Task: estimate the r2SCAN ΔSCF on r2SCAN+rVV10 geometries result for a Cl atom (bonded to Ta; Cl-Ta 2.44 Å) of intact adsorbed TaCl5 on bare α-Al2O3(0001) (coverage 0.73 per nm²) (remark: its lab check passed, but had no case like this).
Answer: Cl 2p3/2 BE (vs. E_vac of the adsorbate-free surface, one-point calibration to experiment) 202.83 eV

Q: What does r2SCAN ΔSCF on r2SCAN+rVV10 geometries give for a Cl atom (bonded to S; one of 2 alike) of gaseous thionyl chloride (SOCl2) (molecule in vacuo)?
A: The Cl 2p3/2 binding energy (referenced to the vacuum level, calibrated to one measured line) is 206.42 eV, the E_B(Cl 2p3/2) − E_B(Cl 2p3/2, Cl bonded to H in HCl gas) is -0.97 eV, the initial-state term of ΔE_B(Cl 2p3/2) relative to Cl attached to H in HCl gas is 0.60 eV and the screening term in ΔE_B(Cl 2p3/2) relative to H-bound Cl in HCl(g) is -1.57 eV.

Q: What does PBEsol ΔSCF on r2SCAN+rVV10 geometries give for a Cl atom (bonded to Hf; one of 4 alike) of intact adsorbed HfCl4 on F-terminated amorphous SiO2 (4.1 F nm⁻²) (coverage 0.69 × 10¹⁴ cm⁻²) (remark: its lab check passed, but had no case like this; one small patch, and a learned potential made the glass; the surface is metastable, as it has a lower form)?
A: The Cl 2p3/2 BE (vs. E_vac of the adsorbate-free surface, one-point calibration to experiment) is 205.36 eV.

Q: What does HSE06 ΔSCF on r2SCAN+rVV10 geometries give for a Cl atom (bonded to O and Zr of the surface; accepting an H bond from O) of reacted Cl2 (split into Cl (on Zr) and ClHO (with OH from the slab, on Zr)) on ZrO2(-111) (monoclinic, hydroxylated, bridging OH at 4.5 nm⁻²) (coverage 0.75 × 10¹⁴ cm⁻²) (remark: its lab check passed, but had no case like this; other products may be lower; less sure, as electrons probably drifted into a level that the hole pulls down)?
A: The Cl 2p3/2 BE (vs. E_vac of the adsorbate-free surface, one-point calibration to experiment) is 205.89 eV.

Task: estimate the HSE06 ΔSCF on r2SCAN+rVV10 geometries result for a Cl atom (bonded to Zr) of intact adsorbed ZrCl4 on surface-hydroxylated m-HfO2(-111) (2.3 OH_t and 2.3 OH_br per nm²) (coverage 0.76 × 10¹⁴ cm⁻²) (remark: its lab check passed, but had no case like this; at best metastable, as a reacted form is lower; a bond of the surface opens).
Answer: Cl 2p3/2 BE (vs. E_vac of the adsorbate-free surface, one-point calibration to experiment) 203.37 eV

Task: estimate the RPBE ΔSCF on r2SCAN+rVV10 geometries result for a Cl atom (bonded to 3 W of the surface) of the adsorbed product of the step MoCl5 → MoCl4* + Cl* on bare W(110) (coverage 0.88 per nm²) (remark: its lab check passed, but had no case like this; the product may have lower forms).
Answer: BE(Cl 2p3/2) relative to the Fermi edge with single-line experimental calibration 199.56 eV

Q: What does PBEsol ΔSCF on r2SCAN+rVV10 geometries give for a Cl atom (bonded to Si, and to Ti of the surface; Cl-Si 2.24 Å, Cl-surface Ti 2.62 Å; one of 2 alike) of intact adsorbed Si2Cl6 on clean TiN(100) (coverage 0.86 × 10¹⁴ cm⁻²) (remark: its lab check passed, but had no case like this; partly dissociated, with a bond stretched by over 18%)?
A: The BE(Cl 2p3/2) relative to the Fermi edge with single-line experimental calibration is 199.34 eV.

Q: What does HSE06 ΔSCF on r2SCAN+rVV10 geometries give for a Cl atom (bonded to Zr; one of 4 alike) of intact adsorbed ZrCl4 on amorphous Si3N4 with 4.3 NH2 and 4.3 NH per nm² (coverage 0.86 per nm²) (remark: its lab check passed, but had no case like this; one small patch, and a learned potential made the glass; the surface is metastable, as it has a lower form)?
A: The Cl 2p3/2 BE (vs. E_vac of the adsorbate-free surface, one-point calibration to experiment) is 202.31 eV.

Task: estimate the PBEsol ΔSCF on r2SCAN+rVV10 geometries result for a Cl atom (bonded to Al, and to Mg of the surface) of intact adsorbed AlMe2Cl on clean MgO(100) (coverage 0.71 × 10¹⁴ cm⁻²) (remark: its lab check passed, but had no case like this).
Answer: Cl 2p3/2 BE (vs. E_vac of the adsorbate-free surface, one-point calibration to experiment) 203.36 eV

Task: estimate the r2SCAN ΔSCF on r2SCAN+rVV10 geometries result for a Cl atom (in C3H7ClSi; bonded to Si, and to Ru of the surface) of reacted Si(nPr)Cl3 (split into C3H7ClSi (on O and Ru) and 2 × Cl (on Ru)) on Ru(0001)-(2×2) with 0.25 ML of O in hcp sites (coverage 0.99 × 10¹⁴ cm⁻²) (remark: its lab check passed, but had no case like this; other products may be lower).
Answer: BE(Cl 2p3/2) relative to the Fermi edge with single-line experimental calibration 198.71 eV

Task: estimate the r2SCAN ΔSCF on r2SCAN+rVV10 geometries result for a Cl atom (in Cl2OP; bonded to P, and to Cu of the surface) of reacted POCl3 (split into Cl2OP (on Cu) and Cl (on Cu)) on clean (111) surface of copper (coverage 1.14 × 10¹⁴ cm⁻²) (remark: its lab check passed, but had no case like this; other products may be lower).
Answer: BE(Cl 2p3/2) relative to the Fermi edge with single-line experimental calibration 198.76 eV

Task: estimate the r2SCAN ΔSCF on r2SCAN+rVV10 geometries result for a Cl atom (bonded to In; one of 3 alike) of gaseous indium trichloride (InCl3) (isolated molecule) (remark: its lab check passed, but lacked some of these elements).
Answer: Cl 2p3/2 binding energy (referenced to the vacuum level, calibrated to one measured line) 205.93 eV, E_B(Cl 2p3/2) − E_B(Cl 2p3/2, Cl bonded to H in HCl gas) -1.46 eV, initial-state term of ΔE_B(Cl 2p3/2) relative to Cl attached to H in HCl gas 0.00 eV and screening term in ΔE_B(Cl 2p3/2) relative to H-bound Cl in HCl(g) -1.46 eV

Q: What does r2SCAN ΔSCF on r2SCAN+rVV10 geometries give for a Cl atom (in Cl5W; bonded to W, and to 2 Rh of the surface) of reacted WCl6 (split into Cl5W (on Rh) and Cl (on Rh)) on bare Rh(111) (coverage 1.01 per nm²) (remark: its lab check passed, but had no case like this; other products may be lower)?
A: The BE(Cl 2p3/2) relative to the Fermi edge with single-line experimental calibration is 198.55 eV.

Q: What does PBEsol ΔSCF on r2SCAN+rVV10 geometries give for a Cl atom (in Cl2Ga; bonded to Ga) of reacted GaCl3 (split into Cl2Ga (on Al and Ni) and Cl (on Al and Ni)) on clean NiAl(110) (coverage 1.08 × 10¹⁴ cm⁻²) (remark: its lab check passed, but had no case like this; other products may be lower)?
A: The BE(Cl 2p3/2) relative to the Fermi edge with single-line experimental calibration is 198.54 eV.

Q: What does HSE06 ΔSCF on r2SCAN+rVV10 geometries give for a Cl atom (bonded to Hf; one of 2 alike) of intact adsorbed HfCl4 on bare GaAs(110) (coverage 0.74 per nm²) (remark: its lab check passed, but had no case like this)?
A: The Cl 2p3/2 BE (vs. E_vac of the adsorbate-free surface, one-point calibration to experiment) is 203.76 eV.

Q: What does PBEsol ΔSCF on r2SCAN+rVV10 geometries give for a Cl atom (in Cl3Hf; bonded to Hf; one of 3 alike) of reacted HfCl4 (split into Cl3FHf (with F from the slab, on F) and Cl (on Si)) on F-covered Si(100)-p(2×1) with all dimers doubly occupied (one F per dimer Si) (coverage 0.85 × 10¹⁴ cm⁻²) (remark: its lab check passed, but had no case like this; other products may be lower)?
A: The Cl 2p3/2 BE (vs. E_vac of the adsorbate-free surface, one-point calibration to experiment) is 204.84 eV.

Q: What does PBEsol ΔSCF on r2SCAN+rVV10 geometries give for a Cl atom (bonded to Hf) of intact adsorbed HfCl4 on clean C54 TiSi2(001) surface (coverage 0.64 × 10¹⁴ cm⁻²) (remark: its lab check passed, but had no case like this; the thin slab distorts; the surface is metastable, as it has a lower form; partly dissociated, with a bond stretched by over 18%)?
A: The BE(Cl 2p3/2) relative to the Fermi edge with single-line experimental calibration is 198.48 eV.

Task: estimate the PBEsol ΔSCF on r2SCAN+rVV10 geometries result for a Cl atom (in Cl3Hf; bonded to Hf, and to Ga of the surface) of the adsorbed product of the step O-H* + HfCl4 → O-HfCl3* + HCl on amorphous InGaZnO4 surface at a coverage of 6.9 OH per nm² (coverage 0.86 × 10¹⁴ cm⁻²) (remark: its lab check passed, but had no case like this; one small patch, and a learned potential made the glass; the surface is metastable, as it has a lower form; the product may have lower forms).
Answer: Cl 2p3/2 BE (vs. E_vac of the adsorbate-free surface, one-point calibration to experiment) 203.89 eV

Task: estimate the r2SCAN ΔSCF on r2SCAN+rVV10 geometries result for a Cl atom (bonded to Si, and to Co of the surface) of intact adsorbed SiMe3Cl on clean (0001) surface of cobalt (coverage 1.19 × 10¹⁴ cm⁻²) (remark: its lab check passed, but had no case like this; at best metastable, as a reacted form is lower).
Answer: BE(Cl 2p3/2) relative to the Fermi edge with single-line experimental calibration 199.61 eV

Q: What does r2SCAN ΔSCF on r2SCAN+rVV10 geometries give for a Cl atom (in Cl3Hf; bonded to Hf) of the adsorbed product of the step HfCl4 → HfCl3* + Cl* on bare hexagonal La2O3(0001) surface (coverage 0.83 × 10¹⁴ cm⁻²) (remark: its lab check passed, but had no case like this; the product may have lower forms; a little less sure, as it converged slowly)?
A: The Cl 2p3/2 BE (vs. E_vac of the adsorbate-free surface, one-point calibration to experiment) is 202.72 eV.

Q: What does HSE06 ΔSCF on r2SCAN+rVV10 geometries give for a Cl atom (bonded to Hf; one of 4 alike) of intact adsorbed HfCl4 on (10-10) surface of AlN with one NH2 group bound to each outermost aluminum atom and one hydrogen atom to each outermost nitrogen atom (coverage 1.08 × 10¹⁴ cm⁻²) (remark: its lab check passed, but had no case like this)?
A: The Cl 2p3/2 BE (vs. E_vac of the adsorbate-free surface, one-point calibration to experiment) is 202.47 eV.

Q: What does r2SCAN ΔSCF on r2SCAN+rVV10 geometries give for a Cl atom (bonded to Hf, and to Ge of the surface) of intact adsorbed HfCl4 on bare Ge(100), with buckled dimers (p(2×2)) (coverage 0.78 per nm²) (remark: its lab check passed, but had no case like this)?
A: The Cl 2p3/2 BE (vs. E_vac of the adsorbate-free surface, one-point calibration to experiment) is 204.09 eV.

Q: What does RPBE ΔSCF on r2SCAN+rVV10 geometries give for a Cl atom (bonded to Ta of the surface; one of 4 alike) of reacted SiCl4 (split into Si (on N) and 4 × Cl (on Ta)) on distorted, bare (100) slab of cubic TaN (coverage 0.65 × 10¹⁴ cm⁻²) (remark: its lab check passed, but had no case like this; the thin slab distorts; the surface is metastable, as it has a lower form; the slab is probably too thin, so it may be 0.4 eV off; other products may be lower)?
A: The BE(Cl 2p3/2) relative to the Fermi edge with single-line experimental calibration is 198.87 eV.

Q: What does r2SCAN ΔSCF on r2SCAN+rVV10 geometries give for a Cl atom (in AlCl2; bonded to Al) of reacted AlMeCl2 (split into AlCl2 (on Ni and Si) and CH3 (on Si)) on clean (010) face of orthorhombic NiSi (Pnma, shortest axis b) (coverage 0.89 × 10¹⁴ cm⁻²) (remark: its lab check passed, but had no case like this; the thin slab distorts; the surface is metastable, as it has a lower form; other products may be lower)?
A: The BE(Cl 2p3/2) relative to the Fermi edge with single-line experimental calibration is 198.41 eV.

Task: estimate the PBEsol ΔSCF on r2SCAN+rVV10 geometries result for a Cl atom (bonded to 3 Pd of the surface) of the adsorbed product of the step MoO2Cl2 → MoO2Cl* + Cl* on clean (111) surface of palladium (coverage 0.95 × 10¹⁴ cm⁻²) (remark: its lab check passed, but had no case like this; the product may have lower forms).
Answer: BE(Cl 2p3/2) relative to the Fermi edge with single-line experimental calibration 198.10 eV

Task: estimate the HSE06 ΔSCF on r2SCAN+rVV10 geometries result for a Cl atom (bonded to 2 Ga of the surface) of the adsorbed product of the step MoO2Cl2 → MoO2Cl* + Cl* on bare (010) face of beta-Ga2O3 (coverage 0.73 × 10¹⁴ cm⁻²) (remark: its lab check passed, but had no case like this; the surface is metastable, as it has a lower form; the product may have lower forms).
Answer: Cl 2p3/2 BE (vs. E_vac of the adsorbate-free surface, one-point calibration to experiment) 205.47 eV

Q: What does r2SCAN ΔSCF on r2SCAN+rVV10 geometries give for a Cl atom (bonded to Al) of intact adsorbed AlCl3 on pristine CoSi2(111) terminated by a complete Si–Co–Si triple layer (coverage 0.91 × 10¹⁴ cm⁻²) (remark: its lab check passed, but had no case like this)?
A: The BE(Cl 2p3/2) relative to the Fermi edge with single-line experimental calibration is 198.52 eV.

Task: estimate the PBEsol ΔSCF on r2SCAN+rVV10 geometries result for a Cl atom (in Cl3Hf; bonded to Hf) of the adsorbed product of the step HfCl4 → HfCl3* + Cl* on clean (110) surface of molybdenum (coverage 0.89 × 10¹⁴ cm⁻²) (remark: its lab check passed, but had no case like this; the product may have lower forms; a charge-transfer final state, so the main line may lie higher).
Answer: BE(Cl 2p3/2) relative to the Fermi edge with single-line experimental calibration 198.85 eV

Task: estimate the RPBE ΔSCF on r2SCAN+rVV10 geometries result for a Cl atom (bonded to 3 Pt of the surface; one of 2 alike) of the adsorbed product of the step MoO2Cl* → MoO2* + Cl* (earlier: MoO2Cl2 dissociates at its bond to Cl) on bare Pt(111) (coverage 0.94 per nm²) (remark: its lab check passed, but had no case like this; the program warned about the relaxation's electronic state; the product may have lower forms).
Answer: BE(Cl 2p3/2) relative to the Fermi edge with single-line experimental calibration 198.43 eV

Task: estimate the r2SCAN ΔSCF on r2SCAN+rVV10 geometries result for a Cl atom (in Cl3Mo; bonded to Mo, and to Al of the surface; one of 3 alike) of the adsorbed product of the step MoCl4* → MoCl3* + Cl* (earlier: MoCl5 dissociates at its bond to Cl) on clean (111) surface of aluminum (coverage 0.91 × 10¹⁴ cm⁻²) (remark: its lab check passed, but had no case like this; the product may have lower forms).
Answer: BE(Cl 2p3/2) relative to the Fermi edge with single-line experimental calibration 198.76 eV

Q: What does r2SCAN ΔSCF on r2SCAN+rVV10 geometries give for a Cl atom (bonded to Mo, and to Ir of the surface; Cl-Mo 2.42 Å, Cl-surface Ir 2.44 Å) of intact adsorbed MoO2Cl2 on clean (111) surface of iridium (coverage 0.98 × 10¹⁴ cm⁻²) (remark: its lab check passed, but had no case like this; partly dissociated, with a bond stretched by over 18%; at best metastable, as a reacted form is lower)?
A: The BE(Cl 2p3/2) relative to the Fermi edge with single-line experimental calibration is 198.47 eV.

Q: What does RPBE ΔSCF on r2SCAN+rVV10 geometries give for a Cl atom (in Cl3MoO; bonded to Mo) of reacted MoOCl4 (split into Cl3MoO (on Al and Ru) and Cl (on Al and Ru)) on clean RuAl(110) (coverage 1.00 × 10¹⁴ cm⁻²) (remark: its lab check passed, but had no case like this; other products may be lower)?
A: The BE(Cl 2p3/2) relative to the Fermi edge with single-line experimental calibration is 198.03 eV.